| Crystal | System | Functional | Remark | Mean ICOHP of the intact back bonds to P before the modification (lifted surface In bonded to 3 Br of the added atoms) [eV] | Mean ICOHP of the intact back bonds to P after the modification (lifted surface In bonded to 3 Br of the added atoms) [eV] |
|---|---|---|---|---|---|
| initially bare InP(110), after adsorbing 12.2 Br per nm² | 1.47 nm² cell | r2SCAN+rVV10 | a rebuilt layer, which a real surface needn't reach; from a provisional projection | -4.81 | -3.69 |